monoclinic AlGaIn2N4 in Cm | GGA-PBEsol | shortest distance from Al to its first shell of neighbours: 1.863 Å | longest distance from Al to its first shell of neighbours: 1.978 Å
Al$_4$W in Cm, monoclinic | r²SCAN | shortest distance from Al to its first shell of neighbours: 2.538 Å | longest distance from Al to its first shell of neighbours: 3.312 Å
monoclinic aluminum niobate | GGA-PBE | shortest distance from Al to its first shell of neighbours: 1.860 Å | longest distance from Al to its first shell of neighbours: 1.987 Å
η2-AlCu in C2/m | GGA-PBE | shortest distance from Al to its first shell of neighbours: 2.410 Å | longest distance from Al to its first shell of neighbours: 3.087 Å
AlGaP$_2$ in Cm, monoclinic | GGA-PBE | shortest distance from Al to its first shell of neighbours: 2.380 Å | longest distance from Al to its first shell of neighbours: 2.382 Å
AlInGa4P4As2 in Cm | GGA-PBEsol | shortest distance from Al to its first shell of neighbours: 2.392 Å | longest distance from Al to its first shell of neighbours: 2.437 Å
Al$_2$Ni$_3$Ti$_3$ in Pm, monoclinic | GGA-PBEsol | shortest distance from Al to its first shell of neighbours: 2.482 Å | longest distance from Al to its first shell of neighbours: 3.047 Å
Al$_3$GaN$_4$ in Pm, monoclinic | r²SCAN | shortest distance from Al to its first shell of neighbours: 1.876 Å | longest distance from Al to its first shell of neighbours: 1.903 Å
TiNbAl6 in C2/m | GGA-PBEsol | shortest distance from Al to its first shell of neighbours: 2.688 Å | longest distance from Al to its first shell of neighbours: 2.894 Å
AlInO$_3$ in C2/m, monoclinic | GGA-PBE | shortest distance from Al to its first shell of neighbours: 1.766 Å | longest distance from Al to its first shell of neighbours: 1.815 Å
Al$_2$B$_3$N$_3$P$_2$ in Cm, monoclinic | r²SCAN | shortest distance from Al to its first shell of neighbours: 1.875 Å | longest distance from Al to its first shell of neighbours: 1.904 Å
InAlNSb in Cm | GGA-PBEsol | shortest distance from Al to its first shell of neighbours: 1.849 Å | longest distance from Al to its first shell of neighbours: 1.909 Å
Al$_2$GaInO$_6$ in Cm, monoclinic | GGA-PBEsol | shortest distance from Al to its first shell of neighbours: 1.766 Å | longest distance from Al to its first shell of neighbours: 2.041 Å
AlGaLi$_2$O$_4$ in C2/m, monoclinic | GGA-PBE | shortest distance from Al to its first shell of neighbours: 1.942 Å | longest distance from Al to its first shell of neighbours: 1.951 Å
SnAgAl$_3$ in Cm, monoclinic | GGA-PBEsol | shortest distance from Al to its first shell of neighbours: 2.712 Å | longest distance from Al to its first shell of neighbours: 3.320 Å
AlGaAs$_2$ in Cm, monoclinic | r²SCAN | shortest distance from Al to its first shell of neighbours: 2.449 Å | longest distance from Al to its first shell of neighbours: 2.465 Å
Al$_2$BiLaO$_6$ in R32, rhombohedral, strained +2.25% in shear between [1$\bar{1}$00] and [0001] | GGA-PBEsol | shortest distance from Al to its first shell of neighbours: 1.889 Å | longest distance from Al to its first shell of neighbours: 1.927 Å
InAl$_3$AsBi$_3$ in Cm, monoclinic | r²SCAN | shortest distance from Al to its first shell of neighbours: 2.482 Å | longest distance from Al to its first shell of neighbours: 2.823 Å
Ga4ScAlN6 in Cm | r²SCAN | shortest distance from Al to its first shell of neighbours: 1.872 Å | longest distance from Al to its first shell of neighbours: 1.935 Å
Al$_4$CdO$_7$ in C2/c, monoclinic | r²SCAN | shortest distance from Al to its first shell of neighbours: 1.731 Å | longest distance from Al to its first shell of neighbours: 1.801 Å
Al$_3$Sc$_5$N$_8$ in Pm, monoclinic | GGA-PBE | shortest distance from Al to its first shell of neighbours: 2.041 Å | longest distance from Al to its first shell of neighbours: 2.241 Å
InAlN2 in Cm | GGA-PBEsol | shortest distance from Al to its first shell of neighbours: 1.869 Å | longest distance from Al to its first shell of neighbours: 1.965 Å
AlGa$_3$O$_6$ in Cm, monoclinic | GGA-PBE | shortest distance from Al to its first shell of neighbours: 1.791 Å | longest distance from Al to its first shell of neighbours: 1.824 Å
ScGa2AlO6 in Cm | LDA | shortest distance from Al to its first shell of neighbours: 1.875 Å | longest distance from Al to its first shell of neighbours: 2.021 Å